DFT results

transition-state theory on HSE06-D3(BJ)//r2SCAN+rVV10 (no better than guessing on published processes) gives the initial uptake of GeCl4 with no inhibitor on bare Si0.5Ge0.5(100), with buckled dimers (p(2×2)) versus amorphous SiO2 with 4.1 OH per nm² (precursor at 10 Pa) (remark: r2SCAN+rVV10 missed its lab check on sticking probabilities; first steps on ideal surfaces, not a film's selectivity; one patch of a glass that a learned potential made; the reference surface relaxed to a lower form; the slab has a lower form; this approach missed its lab check on selectivity; uptake on SiO2 may be too high) a log10 of the uptake rate on bare SiGe over that on SiO2 (400 °C) of 6.6, a log10 of the uptake rate on bare SiGe over that on SiO2 (500 °C) of 5.9 and a log10 of the uptake rate on bare SiGe over that on SiO2 (600 °C) of 5.3.